Li2TlAsS4 (I-42m, #121); r²SCAN; mean electron mass: 0.99 electron masses
Ti3WZn2 (P4/mmm); PBEsol; volume: 15 Å³ per atom
MnFe2Si (Fm-3m, #225), under biaxial strain of +1.6% in the (110) plane, other dimensions fixed; HSE06 (remark: doubtful); lowest optical phonon at the zone centre (negative if imaginary): -715.3 cm⁻¹
SrScCuTe3 (Cmcm, #63); HSE06; theoretical smallest direct gap: 1.251 eV